HfI4 on amorphous SiO2 with fluorine at 4.1 per nm², molecularly adsorbed at 0.69 per nm² / r2SCAN+rVV10 (remark: one small patch, and a learned potential made the glass; the surface is metastable, as it has a lower form) / shortest nonbonded distance from adsorbate Hf to surface F 3.62 Å / largest change in Hf-I bond length on adsorption 0.010 Å